crystal	space group	functional	result
Sc2AlTe2Br5	C2/m	r2SCAN+D4	heat of formation -1.48 eV/atom
O30Sr14	P-1, #2	r2SCAN meta-GGA	magnetization M 0.00 μB per atom